First-principles data

Crystal & Symmetry & System & Theory & Remark & net spin within the atom's Voronoi cell [electrons] \\
\hline
HfO2 & Pca21 & Zr on Hf's site next to interstitial O, charge -1, spin 1/2, about C1 symmetry, nucleus: Hf with 8 O at 2.02 to 2.88 Å, 2.88 Å from the atom with the most spin & DD-PBE0 on HSE06 geometries & this charge is never the stable one; the electron may be partly the host's own & -0.008 \\
4H-silicon carbide & - & magnesium substituting for silicon complexed with boron substituting for silicon (MgSi–BSi), 4H polytype, charge 0, spin 3/2, on the quasi-cubic site of Si and the quasi-cubic site of Si, about C1 symmetry, nucleus: Si with 4 C at 1.85 to 1.88 Å, 5.08 Å from the atom with the most spin & r2SCAN on HSE06 geometries & the ground state is unsure & 0.001 \\